{"formula": "amorphous form of InGaZnO₄", "case": "Ga atom (bonded to 4 O at 1.83 to 1.90 Å), defect-free, quenched sample 7", "xc": "DFT-r2SCAN", "remark": "such values missed their lab check; a learned potential made the glass", "⁷¹Ga NMR quadrupolar coupling parameter C_Q [MHz]": -14.4, "quadrupolar asymmetry": 0.62}
{"formula": "amorphous Ga2O3", "case": "Ga atom (bonded to 5 O at 1.87 to 2.12 Å), defect-free, quenched sample 2", "xc": "r2SCAN with semicore states", "remark": "such values missed their lab check; a learned potential made the glass", "⁷¹Ga NMR quadrupolar coupling parameter C_Q [MHz]": -19.4}
{"formula": "amorphous phase of In-Ga-Zn-O with 1:3:2 cation stoichiometry", "case": "Ga atom (bonded to 4 O; 2.71 Å from the defect) at interstitial H (charge -1; as a hydroxyl; nearest metals Zn at 2.4 Å, In at 2.7 Å, Ga at 2.7 Å, Zn at 2.7 Å and In at 2.8 Å)", "xc": "HSE06 on r2SCAN geometries", "remark": "such values missed their lab check; a learned potential made the glass; metals trap two of the electrons, and in HSE06 such forms are almost never as stable as charge +1; includes a lasting rearrangement of the glass", "⁷¹Ga NMR quadrupolar coupling parameter C_Q [MHz]": 11.4}